DFT results

At the RPBE level, interstitial H at the Σ5 (310)[001] STGB in CaF2-type NiSi2 (1 solute atom per 0.92 nm²) (remark: not checked against measurements; the fracture surfaces are metastable; the cut leaves faces that lie above the crystal's plain ones) shows a ΔW_sep per solute atom (Rice-Wang), solute at the most stable site of either fracture surface, negative for embrittlement of -1.00 eV.
According to RPBE, Ti substituting for Mo at the coincidence interface of tetragonal MoSi2(110) with bcc Ta(110) (interfacial solute density of one atom per 1.06 nm², 3:7 surface cells in coincidence at 24.7°, tantalum layer strained by 1.4% and -3.1%) (remark: the same calculation in r2SCAN missed its lab check; an idealized interface, with no sites tried inside the Ta; the conductor would break within itself first) has a Rice-Wang strengthening energy per solute atom (positive = strengthening, negative = embrittling), solute remaining on the Ta surface of 1.88 eV.
According to RPBE+D4, Cl at the Mo(110)/bilayer graphene coincidence interface (one solute per 1.12 nm² of interface, 16:22 surface-cell match, rotation angle 6.2°, graphene under -0.1% and -2.6% in-plane strain) (remark: the same calculation in r2SCAN missed its lab check; an idealized interface, with no sites tried inside the graphene; a lower, rearranged form isn't counted; its dispersion energy is unsure; its electronic state is unsure) has a Rice-Wang strengthening energy per solute atom (positive = strengthening, negative = embrittling), solute remaining on the Mo surface of -2.53 eV.
At the RPBE level, the Si-terminated CoSi2(111)/Ru(0001) coincidence interface containing interstitial F (interfacial solute density of one atom per 0.86 nm², 7:13 surface cells in coincidence at 5.2°, ruthenium layer strained by 2% and 2%) (remark: the same calculation in r2SCAN missed its lab check; an idealized interface, with no sites tried inside the Ru; the conductor would break within itself first) shows a Rice-Wang strengthening energy per solute atom (positive = strengthening, negative = embrittling), solute remaining on the Ru surface of -1.99 eV.
At the GGA-PBEsol level, In at the Σ13 (510)[001] symmetric tilt grain boundary in fcc Cu (one solute atom per 0.98 nm²) (remark: only its sign in r2SCAN was checked against measurements) shows a free-surface minus interface segregation energy per solute atom (Rice-Wang, negative = embrittling), with the solute at its as-cleaved surface site of -0.01 eV.
According to GGA-PBEsol, Cu at the Σ5 (001) twist grain boundary in fcc Al (one solute atom per 0.80 nm²) (remark: only its sign in r2SCAN was checked against measurements) has a free-surface minus interface segregation energy per solute atom (Rice-Wang, negative = embrittling), with the solute at its as-cleaved surface site of 0.32 eV.
According to GGA-PBEsol, Ca at the coincidence interface of Mo(001) with TiN(001) (one solute atom per 0.79 nm², matched at 8:9 surface cells, rotated by 45°, TiN strained by -0.7% and -0.7%) (remark: the same calculation in r2SCAN missed its lab check; an idealized interface, with no sites tried inside the TiN) has a change in Griffith work of interfacial separation per solute atom (Rice-Wang, negative if embrittling), solute on the TiN fracture surface of 0.41 eV.
At the r²SCAN level, Pd at the coincidence interface of Ru(0001) with Ti-terminated TiN(111) (one solute atom per 1.01 nm², matched at 16:13 surface cells, rotated by 13.9°, TiN strained by 0.3% and 0.3%) (remark: this method missed its lab check; an idealized interface, with no sites tried inside the TiN; the conductor would break within itself first) shows a change in Griffith work of interfacial separation per solute atom (Rice-Wang, negative if embrittling), solute on the TiN fracture surface of -0.70 eV and an areal change in work of separation caused by the solute (negative if embrittling), solute on the TiN fracture surface of -0.11 J m-2.
At the r²SCAN level, Cr at the coincidence interface of Cu(111) with cubic (3C) SiC(111) terminated by Si (one impurity atom per 0.72 nm², near-coincidence match of 13:9 surface cells, in-plane rotation 13.9°, misfit accommodated by straining SiC -1.4% and -1.4%) (remark: this method missed its lab check; an idealized interface, with no sites tried inside the SiC; the conductor would break within itself first) shows a Rice-Wang strengthening energy per solute atom (positive = strengthening, negative = embrittling), solute remaining on the Cu surface of 0.41 eV and a solute-induced change in work of separation, with the solute on the Cu side after fracture of 0.09 J m-2.
At the RPBE level, P on the Co site at the Σ11 (113)[1-10] symmetric tilt grain boundary in fluorite CoSi2 (1 solute atom per 0.94 nm²) (remark: not checked against measurements; the fracture surfaces are metastable) shows a free-surface minus interface segregation energy per solute atom (Rice-Wang, negative = embrittling), with the solute at its as-cleaved surface site of -0.70 eV.
At the GGA-PBEsol level, Cu at the coincidence interface of Rh(111) with N-terminated wurtzite AlN(000-1) (one solute atom per 0.75 nm², matched at 4:3 surface cells, rotated by 30°, AlN strained by -0.1% and -0.1%) (remark: the same calculation in r2SCAN missed its lab check; an idealized interface, with no sites tried inside the AlN) shows a Rice-Wang strengthening energy per solute atom (positive = strengthening, negative = embrittling), solute remaining on the Rh surface of 0.13 eV.
At the RPBE level, substitutional C at the N site of the Σ5 (210)[001] CSL symmetric tilt boundary in rock-salt TiN (1 solute atom per 0.80 nm²) (remark: not checked against measurements) shows a ΔW_sep per solute atom (Rice-Wang), solute at the most stable site of either fracture surface, negative for embrittlement of -0.07 eV.
According to GGA-PBEsol, Ar at the (10-12)[1-210] symmetric tilt grain boundary of hcp Ru (1 solute atom per 0.69 nm²) (remark: only its sign in r2SCAN was checked against measurements) has a ΔW_sep per solute atom (Rice-Wang), solute at the most stable site of either fracture surface, negative for embrittlement of -7.40 eV.
According to r²SCAN, Ru-for-Al substitution at the Σ3 (112)[1-10] STGB of L1_2 Al3Sc (1 solute atom per 1.64 nm²) (remark: not checked against measurements; the host has moments that may be an artifact; the cut leaves faces that lie above the crystal's plain ones) has a ΔW_sep per solute atom (Rice-Wang), solute at the most stable site of either fracture surface, negative for embrittlement of -0.23 eV, a ΔW_sep (solute at its lowest-energy fracture-surface site) of -0.02 J m-2 and a ΔE_seg,surf vs substitutional site in bulk Al3Sc, most stable site on either fracture surface, negative if bound of -0.44 eV.
According to GGA-PBEsol, interstitial B at the metastable form of the Σ5 (310)[001] symmetric tilt grain boundary in θ-CuAl2 (1 solute atom per 0.91 nm²) (remark: not checked against measurements; on the faces it's nearly two separate defects; the fracture surfaces are metastable) has a ΔW_sep per solute atom (Rice-Wang), solute at the most stable site of either fracture surface, negative for embrittlement of -0.02 eV.
According to r²SCAN, Fe at the Ru(0001)/β-Si3N4(0001) coincidence interface (one impurity atom per 1.58 nm², near-coincidence match of 25:3 surface cells, in-plane rotation 30°, misfit accommodated by straining Si3N4 2.6% and 2.6%) (remark: this method missed its lab check; an idealized interface, with no sites tried inside the Si3N4; the fracture surfaces are metastable) has a Rice-Wang strengthening energy per solute atom (positive = strengthening, negative = embrittling), solute remaining on the Ru surface of 0.07 eV and a solute-induced change in work of separation, with the solute on the Ru side after fracture of 0.01 J m-2.
At the RPBE level, Mn substituting for Ru at the coincidence interface of RuAl(110) with N-terminated TiN(111) (one solute atom per 1.64 nm², matched at 13:21 surface cells, rotated by 11.3°, TiN strained by 1.7% and -1.2%) (remark: the same calculation in r2SCAN missed its lab check; an idealized interface, with no sites tried inside the TiN) shows a change in Griffith work of interfacial separation per solute atom (Rice-Wang, negative if embrittling), solute on the TiN fracture surface of 0.06 eV.
At the GGA-PBEsol level, Ir-site Mn at the commensurate IrAl(110)/TaN(0001) heterointerface, with TaN in the WC structure type and Ta-terminated (one impurity atom per 1.14 nm², near-coincidence match of 9:16 surface cells, in-plane rotation 5.9°, misfit accommodated by straining TaN -0.4% and -4.2%) (remark: the same calculation in r2SCAN missed its lab check; an idealized interface, with no sites tried inside the TaN; the conductor would break within itself first) shows a change in Griffith work of interfacial separation per solute atom (Rice-Wang, negative if embrittling), solute on the TaN fracture surface of 1.08 eV.
According to GGA-PBEsol, Ni at the coincidence interface of Ru(0001) with Ta-terminated WC-type TaN(0001) (one solute atom per 1.01 nm², matched at 16:13 surface cells, rotated by 13.9°, TaN strained by 2.2% and 2.2%) (remark: the same calculation in r2SCAN missed its lab check; an idealized interface, with no sites tried inside the TaN; the conductor would break within itself first) has a Rice-Wang strengthening energy per solute atom (positive = strengthening, negative = embrittling), solute remaining on the Ru surface of 0.30 eV.
According to GGA-PBEsol, B in an interstitial site at the N-terminated wurtzite-AlN(000-1)/NiAl(110) coincidence interface (one impurity atom per 0.93 nm², near-coincidence match of 8:11 surface cells, in-plane rotation 12.4°, misfit accommodated by straining AlN 3.7% and -2.7%) (remark: the same calculation in r2SCAN missed its lab check; an idealized interface, with no sites tried inside the AlN; the fracture surfaces are metastable; the conductor would break within itself first; includes a transfer of charge that parted faces wouldn't have) has a change in Griffith work of interfacial separation per solute atom (Rice-Wang, negative if embrittling), solute on the AlN fracture surface of -4.52 eV.
According to r²SCAN, Si-site Sb at the coincidence heterointerface of NiSi2(111) (Si termination) with TaN(0001) (WC prototype, Ta termination) (one impurity atom per 0.88 nm², near-coincidence match of 7:12 surface cells, in-plane rotation 10.9°, misfit accommodated by straining TaN -1% and -1%) (remark: this method missed its lab check; an idealized interface, with no sites tried inside the TaN; the host has moments that may be an artifact; the conductor would break within itself first) has a change in Griffith work of interfacial separation per solute atom (Rice-Wang, negative if embrittling), solute on the TaN fracture surface of -2.49 eV and an areal change in work of separation caused by the solute (negative if embrittling), solute on the TaN fracture surface of -0.45 J m-2.
At the RPBE level, Mn substituting for Al at the Σ5 (210)[001] symmetric tilt grain boundary in CsCl-type NiAl (one solute atom per 0.73 nm²) (remark: not checked against measurements) shows a ΔW_sep per solute atom (Rice-Wang), solute at the most stable site of either fracture surface, negative for embrittlement of 0.12 eV.
At the r²SCAN level, W substituted on the Co sublattice at the Si-terminated CoSi2(111) ‖ N-terminated WC-type TaN(0001) coincidence interface (one impurity atom per 0.86 nm², near-coincidence match of 7:12 surface cells, in-plane rotation 10.9°, misfit accommodated by straining TaN -2.2% and -2.2%) (remark: this method missed its lab check; an idealized interface, with no sites tried inside the TaN; a lower structure may exist; the clean interface may be only metastable; the conductor would break within itself first; the fracture surfaces are metastable) shows a change in Griffith work of interfacial separation per solute atom (Rice-Wang, negative if embrittling), solute on the CoSi2 fracture surface of 1.70 eV and an areal change in work of separation caused by the solute (negative if embrittling), solute on the CoSi2 fracture surface of 0.32 J m-2.
According to GGA-PBEsol, the Mn_Ni substitutional defect at the coincidence interface of NiSi2(111) terminated by Si and TiN(111) terminated by Ti (one impurity atom per 0.88 nm², near-coincidence match of 7:12 surface cells, in-plane rotation 10.9°, misfit accommodated by straining TiN -2.8% and -2.8%) (remark: the same calculation in r2SCAN missed its lab check; an idealized interface, with no sites tried inside the TiN; the conductor would break within itself first) has a change in Griffith work of interfacial separation per solute atom (Rice-Wang, negative if embrittling), solute on the NiSi2 fracture surface of 0.05 eV.
At the r²SCAN level, Ti substituting for Ru at the coincidence interface of RuAl(110) with Si-terminated 3C-SiC(111) (one solute atom per 1.64 nm², matched at 13:20 surface cells, rotated by 16.1°, SiC strained by 0.8% and -1.3%) (remark: this method missed its lab check; an idealized interface, with no sites tried inside the SiC; the host has moments that may be an artifact; includes a transfer of charge that parted faces wouldn't have) shows a change in Griffith work of interfacial separation per solute atom (Rice-Wang, negative if embrittling), solute on the SiC fracture surface of 0.80 eV and an areal change in work of separation caused by the solute (negative if embrittling), solute on the SiC fracture surface of 0.08 J m-2.
According to RPBE, Sn substitutional for Si at the C11b WSi2 (211) twin boundary (1 solute atom per 0.85 nm²) (remark: not checked against measurements) has a ΔW_sep per solute atom (Rice-Wang), solute at the most stable site of either fracture surface, negative for embrittlement of -1.27 eV.
According to GGA-PBEsol, interstitial B at the coincidence interface of B20 CoSi(001) with Ru(0001) (interfacial solute density of one atom per 0.96 nm², 5:15 surface cells in coincidence at 11.6°, ruthenium layer strained by 2.5% and -1.4%) (remark: the same calculation in r2SCAN missed its lab check; an idealized interface, with no sites tried inside the Ru; the interface was relaxed in a higher electronic state; the conductor would break within itself first) has a Rice-Wang strengthening energy per solute atom (positive = strengthening, negative = embrittling), solute remaining on the Ru surface of 0.03 eV.
According to r²SCAN, Cl substituting for Si at the coincidence interface of tetragonal MoSi2(110) with TiN(001) (one solute atom per 1.06 nm², matched at 6:12 surface cells, rotated by 1.7°, TiN strained by 2.7% and -3.8%) (remark: this method missed its lab check; an idealized interface, with no sites tried inside the TiN) has a change in Griffith work of interfacial separation per solute atom (Rice-Wang, negative if embrittling), solute on the MoSi2 fracture surface of -2.33 eV and an areal change in work of separation caused by the solute (negative if embrittling), solute on the MoSi2 fracture surface of -0.35 J m-2.
According to GGA-PBEsol, Cu substituting for Mo at the (103)[010] symmetric tilt grain boundary in C11b MoSi2 (one solute atom per 0.99 nm²) (remark: not checked against measurements) has a ΔW_sep per solute atom (Rice-Wang), solute at the most stable site of either fracture surface, negative for embrittlement of -2.21 eV.
At the RPBE level, Ge at the Σ19 (116)[1-10] symmetric tilt grain boundary in bcc Mo (1 solute atom per 0.61 nm²) (remark: only its sign in r2SCAN was checked against measurements) shows a ΔW_sep per solute atom (Rice-Wang), solute at the most stable site of either fracture surface, negative for embrittlement of -0.88 eV.
At the r²SCAN level, interstitial H at the coincidence interface of C54 TiSi2(001) with N-terminated TiN(111) (one solute atom per 1.38 nm², matched at 7:19 surface cells, rotated by 4.2°, TiN strained by -3.1% and -3.6%, with a the shortest axis and c the longest) (remark: this method missed its lab check; an idealized interface, with no sites tried inside the TiN; the fracture surfaces are metastable; the host has moments that may be an artifact; the conductor would break within itself first) shows a change in Griffith work of interfacial separation per solute atom (Rice-Wang, negative if embrittling), solute on the TiN fracture surface of -1.67 eV and an areal change in work of separation caused by the solute (negative if embrittling), solute on the TiN fracture surface of -0.19 J m-2.
At the r²SCAN level, the (11-21) twin boundary of WC-structure TaN doped with H on an interstitial site (1 solute atom per 0.66 nm²) (remark: not checked against measurements; the host has moments that may be an artifact) shows a ΔW_sep per solute atom (Rice-Wang), solute at the most stable site of either fracture surface, negative for embrittlement of -1.74 eV, a ΔW_sep (solute at its lowest-energy fracture-surface site) of -0.42 J m-2 and a surface binding energy of the solute with respect to an interstitial site in bulk TaN, most stable site on either fracture surface, negative for binding of -1.90 eV.